DLPNO-CCSD(T)/CBS//B3LYP-D4 plus ωB97M-V/SMD solvation run on aqueous cleavage of the Si-Si bond of SiH2(OH)-SiH2PH2 (a cluster model of phosphorus-doped silicon) by OH⁻, 3 further explicit waters, etchant at 1 mol/L, associative path (remark: this method missed its lab check; in ωB97M-V/SMD it lies below a neighboring minimum, so is no barrier from that side) finished: free energy of the second transition state (Si–Si bond breaking) with respect to the isolated reactants at 25 °C = 15.3 kJ/mol
r2SCAN on HSE06 geometries run on diamond cubic silicon, Hf interstitial (Hf_i), charge +1, spin 3/2, about Td symmetry finished: spin population summed over all Hf atoms = 0.73 electrons, spin population summed over all Si atoms = 2.27 electrons